Simulation summary

| Crystal | Symmetry | Case | Theory | Remark | Enthalpy of formation [eV/atom] |
|---|---|---|---|---|---|
| trigonal Ru₂Ni₄CoSi₄ | P3m1, No. 156 | - | RPA@PBEsol | doubtful: it includes the strain energy of another functional's geometry | -0.27 |
| monoclinic La₅Si₄ | C2/m, No. 12 | - | PET-OMAD-S (machine-learned potential) | - | -0.71 |
| RbBeP | P63/mmc | - | r²SCAN+D4 | - | -0.49 |
| tetragonal ordered Zr₀.₅Ti₀.₅Pd | P4/mmm, No. 123 | - | PBEsol | - | -0.58 |
| tetragonal AuSi₂ | I4/mmm, No. 139 | - | PBEsol | - | 0.36 |
| TaNi3Si2 | C2/m | - | PBEsol | - | -0.57 |
| orthorhombic Au₂PdNi₃Ta₂ | Ibam, No. 72 | Ibam order with 25% unlike pairs | r²SCAN+rVV10 | doubtful: it includes the strain energy of another functional's geometry | -0.21 |
| orthorhombic AlIn₂La₆Ge | F222, No. 22 | - | r²SCAN+SOC | - | -0.57 |
| orthorhombic Al₄Cu₂MoNb | C222, No. 21 | - | r²SCAN+SOC | - | -0.18 |
| monoclinic Zr₃Mg₂O₈ | C2/m, No. 12 | - | SevenNet-l3i5 (machine-learned potential) | - | -3.01 |
| trigonal W₄ZrSe₁₀ | P3̄m1, No. 164 | - | rSCAN | doubtful: it includes the strain energy of another functional's geometry | -0.52 |
| monoclinic C₁₀H₁₀Cl₄N₂Zn | P2₁/c, No. 14 | - | OFR2 | doubtful: it includes the strain energy of another functional's geometry | -0.29 |
| orthorhombic carbon dioxide | Pbcn, No. 60 | - | MACE-MPA-0 (machine-learned potential) | doubtful: it includes the strain energy of another functional's geometry | -1.50 |
| monoclinic ordered Zn₀.₇₅Cd₀.₂₅Se | Cm, No. 8 | - | PBEsol | - | -0.63 |
| tetragonal Al₃Fe₂Mn | P4/mmm, No. 123 | - | WC | - | -0.32 |
| rhombohedral Au₄B | R3̄m, No. 166 | - | LDA | doubtful: it includes the strain energy of another functional's geometry | 0.29 |
| orthorhombic Hg₂Pb₂MgTe₅ | Imm2, No. 44 | - | r2SCAN | - | -0.36 |
| orthorhombic Al₆Rh₂PtCo₂Ru | Pmm2, No. 25 | - | PET-OMat-S (machine-learned potential) | - | -0.85 |
| rhombohedral Ga₃Zn₃Ag₂ | R32, No. 155 | - | LDA | - | -0.01 |
| tetragonal ordered NaIn₀.₅Al₀.₅Te₂ | I4̄, No. 82 | - | HSE06 | - | -0.77 |
| tetragonal InPd₂Mn | I4/mmm, No. 139 | - | PBEsol | - | -0.36 |
| TaRh3Co3Al | Amm2 | - | MACE-MPA-0 (machine-learned potential) | - | -0.32 |
| monoclinic ordered YIn₀.₅Al₀.₅N₂ | C2/m, No. 12 | - | PET-OMat-S+D3(BJ) (machine-learned potential) | - | -1.15 |
| SrAg4 | I4/mmm | - | AM05 | - | -0.09 |
| monoclinic HgAu₂SiS₃Se | Cm, No. 8 | - | PBEsol | - | -0.20 |
| Ru4Ag2CuNi5 | Cm | Cm order with 22% unlike pairs | r2SCAN | - | 0.37 |
| C20H8Se2 | P21/c | - | rVV10 | - | 0.00 |
| trigonal VHf₂S₂Se₄ | P3̄m1, No. 164 | - | r²SCAN+D3(BJ) | - | -1.39 |
| trigonal TiFr₂H₆ | P3̄m1, No. 164 | - | r2SCAN | - | -0.11 |
| HfZr3Zn2Al6 | R3m | - | PET-OMat-S (machine-learned potential) | - | -0.50 |
| TaCo2 | Fd-3m | spins ferromagnetic | PBEsol | - | -0.26 |
| CaGeS2O8 | R-3m | - | PBEsol | - | -1.73 |